[r²SCAN] one Cl atom replacing one O atom in a-InGaZnO4 cooled at a rate of 3 K ps⁻¹, at an O site originally bonded to Zn at 1.98 Å, In at 2.15 Å, In at 2.17 Å, In at 2.19 Å (remark: a learned potential made the glass; not checked against measurements; one site in one model): Fermi level, counted upwards from the conduction band minimum, at which the ion takes two electrons and parts into a neutral O vacancy and a distant ion (charge +1) = 0.72 eV
[HSE06 (relaxed in HSE06)] fluorine substituting for oxygen in amorphous indium zinc oxide with In:Zn = 1:2, at an O site originally bonded to Zn at 1.92 Å, Zn at 1.99 Å, Zn at 2.06 Å, In at 2.28 Å (remark: a learned potential made the glass; not checked against measurements; one site in one model; includes a lasting rearrangement of the glass): Fermi level, counted upwards from the conduction band minimum, at which the ion takes two electrons and parts into a neutral O vacancy and a distant ion (charge +1) = 0.87 eV
[r²SCAN] fluorine substituting for oxygen in amorphous gallium zinc oxide with Ga:Zn = 5:1, at an O site originally bonded to Ga at 1.84 Å, Ga at 1.86 Å, Zn at 2.03 Å (remark: a learned potential made the glass; not checked against measurements; one site in one model; it settled at another place or with other bonds): Fermi level, counted upwards from the conduction band minimum, at which the ion takes two electrons and parts into a neutral O vacancy and a distant ion (charge +1) = 0.09 eV
[DD-PBE0] F on O's site in amorphous In2O3, at an O site originally bonded to In at 2.09 Å, In at 2.10 Å, In at 2.17 Å (remark: a learned potential made the glass; not checked against measurements; one site in one model): Fermi level, counted upwards from the conduction band minimum, at which the ion takes two electrons and parts into a neutral O vacancy and a distant ion (charge +1) = 1.01 eV